With r²SCAN+rVV10, we obtain for a (001)-oriented surface of Cr1 Ir4 (space group No. 87) (9.4 Å thin film) a work function of 5.34 eV.
With DFT-HSE06, we obtain for a (100)-oriented surface of Au1 Cu8 (space group No. 139) (11.6 Å thin film) a work function of 4.21 eV.
With DFT-PBEsol, we obtain for a (111) surface slab of Sn3 Yb1 (≈11 Å thick, Sn → Pb substitution at the outermost Sn sites) a work function of 3.69 eV.
With rMS-RPBEl, we obtain for the (010) surface of MgNiIn (space group Pnma) (10.7 Å film) a work function of 3.84 eV.
With DFT-PBEsol, we obtain for a (100)-oriented surface of Ni2 Sn1 Ti2 (space group No. 136) (10.1 Å thin film) a work function of 3.89 eV.
Calculations on a (010)-oriented surface of Ag1 Ca6 Ga5 (space group No. 65) (23.0 Å thin film) with DFT-HSE06 yield a work function of 3.31 eV.
Calculations on a (11-20) surface slab of Ba1 Ga2 La1 Pd2 (≈9 Å thick, Ga → Pb substitution at the outermost Ga sites) with HISS (remark: doubtful: this k-mesh is coarse for a metal) yield a work function of 3.62 eV.
With DFT-PBEsol, we obtain for a (10-10) surface slab of In1 Ru1 Sc1 (about 11 Å thick, orientation given in the ordered crystal's axes, with cadmium in place of the outermost indium) a work function of 4.13 eV.